Calculated properties

According to HSE06, a (11$\bar{2}$0) thin film of TaWC$_{2}$ (about 7 Å thick, with Ti for the outermost Ta) has a computed bandgap energy of 0.00 eV.

At the MS-PBEl level, Ca$_{2}$AgCu$_{4}$As$_{3}$ (P$\bar{4}$m2) shows a N(E) within ~0.4 eV of E$_{F}$ of 0.292 states/eV per atom.

According to PBEsol, the (11$\bar{2}$0) face of MnFe$_{3}$Co$_{3}$ (R3m) (3.7 Å film) (remark: doubtful) has a N(E) within ~0.2 eV of E$_{F}$ of 1.180 states/eV per atom, an electron spin polarization in an energy window around E$_{F}$ of -55.06 % and a largest local magnetic moment (spin contribution) of 3.465 μB.

At the PBEsol level, the neutral point defect $\mathrm{V_{In}}$ (next to 4 P) in ordered In$_{0.4}$Al$_{0.6}$P$_{0.4}$Sb$_{0.6}$ (Cm) (30-atom cell) (remark: doubtful: the moment doesn't fit the electron count, so bands are partly filled on this k-mesh) shows a computed occupied-unoccupied gap of 0.000 eV.

At the PBEsol level, the point defect $\mathrm{Ge_{Sb}}$ in Ga$_{6}$As$_{5}$Sb (P3m1) (1 in 4) (remark: doubtful: the moment doesn't fit the electron count, so bands are partly filled on this k-mesh) shows a total magnetic moment per cell of 0.555 μB and a largest local magnetic moment (spin contribution) of 0.057 μB.

According to HSE06, the (100) face of RbSrSb (P4/nmm) (11.2 Å film) has a computed minimum direct energy gap of 1.508 eV.

At the LDA level, the (100) surface of Y3CBi (P4/mbm) (6.9 Å film) shows an electron work function of 3.02 eV.

According to HSE06, the (010) face of Mg$_{4}$La$_{2}$IrRh (Amm2) (4.1 Å film) (remark: doubtful: it includes the strain energy of another functional's geometry) has an E$_{surf}$ of 0.74 J m⁻².